Simulation summary

| compound | symmetry | case | functional | remark | result |
|---|---|---|---|---|---|
| cubic antiperovskite Sr3GeO | Pm-3m | on the lattice of Sr3SnO | r2SCAN meta-GGA | doubtful | lowest optical phonon at the zone centre (negative if imaginary) 29.90 cm⁻¹ |
| CaMnF6 | R-3m | - | N12 | - | lowest optical phonon at the zone centre (negative if imaginary) -56.04 cm⁻¹ |
| 2H-CrS2 | P63/mmc | +5.4% shear strain between [11-20] and [0001] | PET-MAD-S 1.6+D3(BJ) (machine-learned potential) | - | lowest optical phonon at the zone centre (negative if imaginary) 27.26 cm⁻¹ |
| IrPd5As | P4/mmm | - | SevenNet-0 (machine-learned potential) | - | lowest optical phonon at the zone centre (negative if imaginary) 65.68 cm⁻¹ |
| HfPtS2Se2 | P3m1 | - | rVV10 | - | lowest optical phonon at the zone centre (negative if imaginary) 25.14 cm⁻¹ |
| Cd4SSe2Te | P3m1 | - | DFT (PBEsol) | - | lowest optical phonon at the zone centre (negative if imaginary) 23.79 cm⁻¹; mean lattice thermal conductivity at 300 K 4.054 W/(m K); lattice thermal conductivity across the c axis at 300 K 4.303 W/(m K); mean lattice thermal conductivity at 300 K with a single isotope of each element 4.113 W/(m K) |
| Sr2PdAg | P4/mmm | - | PET-OMAD-S (machine-learned potential) | - | lowest optical phonon at the zone centre (negative if imaginary) 65.33 cm⁻¹ |
| MgCd2ZnSe4 | R3m | - | r2SCAN+D4 | - | lowest optical phonon at the zone centre (negative if imaginary) 27.50 cm⁻¹; mean electronic relative permittivity 5.869; long-wavelength refractive index (mean over directions) 2.422 |
| KNa2AuSe2 | Pnnm | - | N12 | - | lowest optical phonon at the zone centre (negative if imaginary) 37.98 cm⁻¹ |
| MAX-phase Zr2GaC | - | - | PET-OMat-S (machine-learned potential) | - | lowest optical phonon at the zone centre (negative if imaginary) 60.88 cm⁻¹ |
| Ca8SnGeP2 | I4/mmm | at 3 GPa | PET-OMat-S (machine-learned potential) | - | lowest optical phonon at the zone centre (negative if imaginary) 86.43 cm⁻¹ |
| cinnabar (mercuric sulfide) | P3221 | +0.8% biaxial strain in the (11-20) plane | r2SCAN+D3(BJ) | - | lowest optical phonon at the zone centre (negative if imaginary) 35.95 cm⁻¹ |
| In2BiSbS2 | Cm | -3% uniaxial strain along [010] | SevenNet-0+D3(BJ) (machine-learned potential) | - | lowest optical phonon at the zone centre (negative if imaginary) 21.31 cm⁻¹ |
| K4Cu4SeS3 | Imm2 | - | HSE06 hybrid DFT | - | lowest optical phonon at the zone centre (negative if imaginary) 57.57 cm⁻¹ |
| Ge3H12GaN | R3m | - | HSE06+D3 | - | lowest optical phonon at the zone centre (negative if imaginary) -53.12 cm⁻¹ |
| Cd3Al3Sb3SO2 | Cm | - | SevenNet-l3i5 (machine-learned potential) | - | lowest optical phonon at the zone centre (negative if imaginary) 45.28 cm⁻¹ |
| Al2In2PAsSb2 | Fmm2 | -2% uniaxial strain along [100] | r2SCAN meta-GGA | - | lowest optical phonon at the zone centre (negative if imaginary) 63.13 cm⁻¹ |
| FeNi2MgN | P4/mmm | - | HSE06 hybrid DFT | - | lowest optical phonon at the zone centre (negative if imaginary) 134.3 cm⁻¹ |
| Mg2Sc2Ni | I4/mmm | +1% biaxial strain in the (001) plane | DFT (PBEsol) | - | lowest optical phonon at the zone centre (negative if imaginary) 115.4 cm⁻¹ |
| HgAlTeI | P3m1 | - | DFT (PBEsol) | doubtful: it relaxed to a cell whose proportions differ from the given one's by over 8% | lowest optical phonon at the zone centre (negative if imaginary) 22.82 cm⁻¹; mean electronic relative permittivity 6.691; long-wavelength refractive index (mean over directions) 2.587 |
| zircon-type hafnium orthosilicate | - | +1.5% uniaxial strain along [001], other dimensions held | HSE06 hybrid DFT | - | lowest optical phonon at the zone centre (negative if imaginary) 144.0 cm⁻¹ |
| PtSi4C4Sn | P3m1 | +1.5% biaxial strain in the (11-20) plane | DFT (PBEsol) | - | lowest optical phonon at the zone centre (negative if imaginary) 51.88 cm⁻¹ |
| Ru2CuAl3 | Cmmm | - | r2SCAN meta-GGA | - | lowest optical phonon at the zone centre (negative if imaginary) 139.2 cm⁻¹ |
| Hf2SnS4TeSe | Cm | - | r2SCAN+D3(BJ) | - | lowest optical phonon at the zone centre (negative if imaginary) 45.62 cm⁻¹ |